Calculated properties

Al$_3$N$_2$P in I$\bar{4}$m2, on the lattice of Ga3N2P by DFT-PBEsol => density of states within about 0.2 eV of the Fermi energy 0.053 states/eV per atom
Hf$_2$Nb$_3$N$_4$ in P$\bar{3}$m1 by DFT (r2SCAN) => cell volume per atom 12 A^3/atom